a free-standing wurtzite (P6_3mc) ZnO(10-10) slab with 6 cation layers ((2×1) cell, 1 H2O(ads)/34 Å² on each side) was studied in LDA on r2SCAN+rVV10 geometries (remark: not checked against measurements), where its energy relative to the bulk wurtzite (P63mc) phase and free H2O at 0 K equals 71.6 meV per cation.